r²SCAN predicts that the 197Au Mössbauer spectrum of Sr3Pd2Au2Si4 [Immm] has a quadrupole splitting (Au) of 4.38 mm/s, a field gradient Vzz (Au) of 40.9 ×10²¹ V/m² and a field gradient's asymmetry (Au) of 0.23.
r2SCAN shifted to the HSE06 gap gives ordered Cs$_{0.5}$K$_{0.5}$ClF [I4mm] a Abbe number of 26.
r²SCAN gives sodium sulphate-V (300 K) a lattice thermal conductivity (a) of 1.8 W/(m K), a lattice thermal conductivity (b) of 2.0 W/(m K) and a lattice thermal conductivity (c) of 2.6 W/(m K).
r²SCAN gives the 193Ir Mössbauer spectrum of NbRuIrPt [Pmmm] a quadrupole splitting (Ir) of 0.82 mm/s, a field gradient Vzz (Ir) of 5.29 ×10²¹ V/m² and a field gradient's asymmetry (Ir) of 0.16.